Compound	Symmetry	Method	Energy offset to the CBM of the other spin channel [eV]
Hg2IrF8	C2/m	DFT-r2SCAN	0.43